Simulation summary

rev-vdW-DF2 predicts that monoclinic ordered PtSe1.8Te0.2 [Cm, no. 8] (-2.4% uniaxial strain along [001]) has a volume per atom of 20.9 A^3/atom.